Computed values

formula	space group	case	theory	remark	highest zone-center phonon frequency [cm⁻¹]
TiSi	Cmmm	+1.5% uniaxial strain along [001]	SG4	without LO-TO splitting	357
NiNa₂CuO₄	P2/m, #10	-	PET-OMat-S (machine-learned potential)	without LO-TO splitting	472